With HSE, we obtain for Rb$_{2}$HgSe$_{2}$ (space group I4/mmm, no. 139) a calculated smallest direct gap of 2.662 eV. With PET-MAD-S 1.6 (machine-learned potential), we obtain for D022 TaPt$_{3}$ (space group I4/mmm, no. 139) an energy of formation of -0.75 eV/atom.